Compound & Symmetry & Case & Method & Remark & Result & lab value \\
\hline
WAs & I41md & - & r²SCAN & - & average DOS within approximately ±0.2 eV of the Fermi level 0.591 states/eV per atom; avg. Fermi velocity vF 4.289 10⁵ m/s & - \\
Co4B6O13 & I-43m & S substituting for O (S_O) (4-fold site), 1 of 26 replaced & PBEsol+U & not the ground state & theoretical largest energy gap near the Fermi level 2.508 eV; theoretical energy gap between occupied and unoccupied states 2.508 eV & - \\
La9AlSn2 & P4/mmm & neutral Al antisite on the Sn site (Al_Sn), simulation box of 24 atoms & BLYP & - & average DOS within approximately ±0.4 eV of the Fermi level 1.232 states/eV per atom & - \\
akimotoite (magnesium metasilicate) & - & Cr substituting for Si (Cr_Si), 1 of 8 replaced & mBEEF & - & total magnetization of the cell 2.001 μB; maximum spin magnetic moment on a single atom 2.113 μB & - \\
CdZn7Te8 & Cm & Al substituting for Zn (Al_Zn) (site 6 of 7), 1 of 21 replaced & optPBE-vdW & - & theoretical largest energy gap near the Fermi level 0.690 eV; theoretical energy gap between occupied and unoccupied states 0.000 eV & - \\
HfFeRhIn & F-43m & neutral Hf antisite on the Fe site (Hf_Fe), simulation box of 32 atoms & r²SCAN & doubtful & average DOS within approximately ±0.4 eV of the Fermi level 0.643 states/eV per atom; spin polarisation of the electronic states near the Fermi level -16.54 %; total magnetization of the cell 11.69 μB; maximum spin magnetic moment on a single atom 2.315 μB & - \\
CsCl-type iron monoaluminide & - & Mo substituting for Fe (Mo_Fe), 1 of 16 replaced & r²SCAN & doubtful & average DOS within approximately ±0.4 eV of the Fermi level 0.721 states/eV per atom; spin polarisation of the electronic states near the Fermi level -64.65 %; total magnetization of the cell 19.58 μB; maximum spin magnetic moment on a single atom 2.179 μB & - \\
CsRb3Pd2Se4 & Cm & - & SevenNet-l3i5+D3(BJ) (machine-learned potential) & - & mean atomic volume 29.8 Å^3/atom & - \\
TiNi5 & Cmmm & - & GGA-PBEsol & - & theoretical band gap 0.00 eV & - \\
chalcopyrite cadmium germanium diarsenide & I-42d & Li substituting for Ge (Li_Ge), 25% Li-doped & HSE & - & theoretical energy gap between occupied and unoccupied states 0.000 eV & - \\
Ru3RhPt2 & P3m1 & (11-20) slab, 4.1 Å thin film & GGA-PBEsol & - & workfunction 4.87 eV & - \\
VPd7 & I4/mmm & - & SevenNet-l3i5 (machine-learned potential) & - & G_VRH 52.03 GPa; VRH Young's modulus 140.9 GPa; single-crystal elastic constant C11 201.3 GPa; single-crystal elastic constant C12 142.6 GPa; single-crystal elastic constant C13 140.9 GPa; single-crystal elastic constant C33 193.8 GPa & - \\
InAlS3 & C2/m & nanosheet, 1 ML & HISS+SOC & - & ionization potential (IP) 8.12 eV & - \\
In4N2PAs & P3m1 & neutral N antisite on the P site (N_P), 32-atom cell, chemical potentials of the pure elements & rSCAN & doubtful: it includes the strain energy of another functional's geometry & E_f 0.42 eV & - \\
MgO & Fm-3m & - & optB86b-vdW+SOC & - & theoretical largest energy gap near the Fermi level 4.963 eV; theoretical energy gap between occupied and unoccupied states 4.963 eV & band gap 7.7 eV (approximate) \\
Ca4Pd2N & I4/mmm & (1 0 0) slab, 4.7 Å thin film & r²SCAN & - & workfunction 2.65 eV & - \\
La2Se3 & P21/m & As substituting for Se (4-fold site), 1 in 24 & DFT-LDA & doubtful: it includes the strain energy of another functional's geometry & ΔE_sub 2.45 eV & - \\
Sr2Ca & I4/mmm & (110) surface, 8.7 Å film & r2SCAN+D4 & - & average DOS within approximately ±0.2 eV of the Fermi level 1.207 states/eV per atom & - \\
In3Ga5Sb8 & P-4m2 & neutral vacant In site (Va_In) (site 1 of 2), 32-atom cell, chemical potentials of the pure elements & SevenNet-0 (machine-learned potential) & - & E_f 1.16 eV & - \\
Ga4Al4Te3Se5 & P3m1 & Sb substituting for Te (Sb_Te) (site 1 of 3), 1 of 9 replaced & r2SCAN+D3(BJ) & doubtful: the moment doesn't fit the electron count, so bands are partly filled on this k-mesh & total magnetization of the cell 0.535 μB; maximum spin magnetic moment on a single atom 0.076 μB & - \\
Rb2TcBr2I4 & C2/m & (0 0 1) slab, 18.9 Å thin film & GGA-PBEsol & doubtful: a label or description may not fit the structure that was computed & surface energy 0.08 J m⁻² & - \\
Au4GeSb3 & Pm-3m & neutral Ge antisite on the Au site (Ge_Au) (next to 6 Sb), simulation box of 32 atoms & r²SCAN & doubtful: the k-mesh, or the interpolation on it, may be too coarse & average displacement of first-nearest-neighbor atoms away from the defect site 0.026 angstrom; maximum change in position of a host atom 0.026 angstrom & - \\
V3Mo2Rh & P4/mmm & (1 1 0) slab, 8.6 Å thin film & SG4 & - & workfunction 4.62 eV & - \\
Ta2Au & I4/mcm & - & GGA-PBEsol & - & average DOS within approximately ±0.4 eV of the Fermi level 0.812 states/eV per atom & - \\